Simulation summary

* Lu₆Mn₂₃ [Fm-3m]: r²SCAN energy of formation -0.11 eV/atom
* Ba2LuRhO6 [Fm-3m]: r²SCAN calculated band gap 0.00 eV
* BaPt₅Ga₂ [Immm]: r²SCAN bulk modulus 139 GPa
* CsNaCoI₄ [P2₁/m]: r2SCAN+U+rVV10 net moment 0.00 μB/atom
* Ba₃Y₂WO₉ [P-3m1]: r²SCAN mean electron mass 1.20 m_e
* Zr₆TiGa₂ [P-62m]: r²SCAN mean Bader basin volume (Zr) 19.1 Å³, mean Bader basin volume (Ti) 22.5 Å³, mean Bader basin volume (Ga) 26.2 Å³
* BaLaSe₂F [P4/nmm]: r2SCAN+rVV10 shear modulus 12.2 GPa, Young's modulus 33.9 GPa, Poisson ratio 0.39, density 5.36 g/cm³, hydrostatic bulk modulus 49.7 GPa, universal anisotropy index 9.4
* Lu₂Au₂In [P4/mbm]: r²SCAN mean Bader basin volume (Lu) 14.9 Å³, mean Bader basin volume (Au) 27.2 Å³, mean Bader basin volume (In) 26.5 Å³